| compound | case | method | remark | result |
|---|---|---|---|---|
| reaction Ru(EtCp)(dmpd)* → Ru(EtCp)* + dmpd* on Ru(10-15) precovered with 1.2 (EtCp) per nm² | 1.69 nm² cell, dmpd: 2,4-dimethylpentadienyl | harmonic transition-state theory on optB88-vdW//rev-vdW-DF2 | the same calculation in rev-vdW-DF2 missed its lab check on clean surfaces' barriers; may be too fast, as any rise to the separated fragments isn't counted | log10 k_fwd (s⁻¹) at 200 °C 12.1; log10 k_fwd (s⁻¹) at 300 °C 12.2; log10 k_fwd (s⁻¹) at 400 °C 12.2; log10 γ (reaction probability per gas-phase collision with the surface, no blocking by the layer, 300 °C) 0.0 |
| bond cleavage in HCOOH* yielding HCOO* and H* on the (111) facet of Ir after preadsorption of 1.9 C5H4Et per nm² | surface cell area 1.61 nm² | harmonic transition-state theory on optB88-vdW//rev-vdW-DF2 | the same calculation in rev-vdW-DF2 missed its lab check on clean surfaces' barriers | log10 k_fwd (s⁻¹) at 200 °C 10.3; log10 k_fwd (s⁻¹) at 300 °C 10.5; log10 k_fwd (s⁻¹) at 400 °C 10.6; log10 of the site-normalized backward rate constant in s⁻¹ at unit coverages, 300 °C 7.5 |
| reaction Rh(acac)(cod)* → Rh(cod)* + acac* on Rh(111) precovered with 15.9 Zn per nm² | 1.57 nm² cell, acac: acetylacetonate, cod: 1,5-cyclooctadiene | harmonic transition-state theory on rev-vdW-DF2 | this method missed its lab check on clean surfaces' barriers; may be too fast, as any rise to the separated fragments isn't counted | log10 k_fwd (s⁻¹) at 200 °C 10.9; log10 k_fwd (s⁻¹) at 300 °C 11.3; log10 k_fwd (s⁻¹) at 400 °C 11.7; log10 of the reactive sticking coefficient at 300 °C -0.2 |